Calculated properties

r2SCAN predicts that a (001)-oriented B33 ZrNi surface (No. 63) (12.2 Å thick film) has a vacuum work function of 3.88 eV.
PBEsol predicts that a (010)-oriented B1 Fe1 Ni1 surface (No. 46) (5.0 Å thick film) has a vacuum work function of 4.10 eV.
PBE predicts that a (110)-oriented Au1 Co1 surface (No. 123) (9.8 Å thick film) has a vacuum work function of 4.83 eV.
AM05 gives a 2D sheet of Hf2 S1 Se1 Te2 a vacuum work function of 4.71 eV.
SCAN gives a (110)-oriented CsCl-type TiZn surface (13.2 Å thick film) a vacuum work function of 4.73 eV.
PBE gives a (010)-oriented As1 Ga1 Ni2 surface (No. 26) (17.4 Å thick film) a vacuum work function of 4.55 eV.
r2SCAN gives a (110)-oriented Ni1 Ru3 surface (No. 36) (13.5 Å thick film) a vacuum work function of 4.76 eV.
r2SCAN gives the (001) surface of C54 TiSi2 (Fddd) (10.7 Å film) a vacuum work function of 3.70 eV. When TiSi2 (Fddd) is measured, the work function is 3.95 eV.
PW91 predicts that a (010)-oriented Ag1 S1 surface (No. 15) (8.5 Å thick film) has a vacuum work function of 5.19 eV.
PBE gives the (010) surface of NbPt2 (Immm) (4.0 Å film) a vacuum work function of 5.21 eV.
PBE gives a (010) film of PdAuSn8 (about 12 Å thick (on the ordered crystal's own axes)) a vacuum work function of 4.02 eV.
PBEsol gives a (001)-oriented cubic SiP$_2$ surface (11.4 Å thick film) a vacuum work function of 5.06 eV.
PBEsol predicts that Ga$_{Sn}$ in a sheet of Hf1 Mo1 S6 Sn1 (1 of 4 replaced) (remark: doubtful) has a vacuum work function of 5.41 eV.
r2SCAN gives Br$_{Se}$ in a sheet of S1 Se1 Ti1 (25% Br doping) (remark: doubtful) a vacuum work function of 5.07 eV.
PBE predicts that a (100) film of SrSnP (about 9 Å thick (on the ordered crystal's own axes), with Al for the outermost Sn) has a vacuum work function of 2.65 eV.
PBEsol predicts that the (100) surface of Ir3Rh (I4/mmm) (7.6 Å film) has a vacuum work function of 5.58 eV.
PBE gives a (001) surface slab of Bi1 Pb1 (ca. 13 Å thick, outermost lead exchanged for tin) a vacuum work function of 4.29 eV.
r2SCAN predicts that a (10-10)-oriented Hf1 N1 surface (No. 194) (10.8 Å thick film) has a vacuum work function of 3.94 eV. In experiments on Hf1 N1 (Fm-3m), the work function is 3.7 eV.
PBEsol predicts that the (010) surface of Ni2SiGe (Pmc21) (17.0 Å film) has a vacuum work function of 4.42 eV.
PBEsol predicts that a (110)-oriented ordered Ta$_{0.5}$Nb$_{0.5}$C surface (No. 123) (8.9 Å thick film) has a vacuum work function of 3.60 eV.
PBEsol predicts that the (100) surface of SrRu2As2 (I4/mmm) (4.2 Å film) has a vacuum work function of 4.39 eV.
PBE gives a (001)-oriented W surface (No. 223) (3.1 Å thick film) a vacuum work function of 3.89 eV. Experimentally, W (Im-3m) has a work function of 4.5 eV (single crystal, (001) face, photoemission).
LDA gives a 2D sheet of Se2 Te2 V1 Zr1 (No. 6) (2 layers thick) (remark: doubtful) a vacuum work function of 5.05 eV.
LDA gives a (010)-oriented Mo2 Nb1 Ti1 surface (No. 44) (6.6 Å thick film) a vacuum work function of 4.35 eV.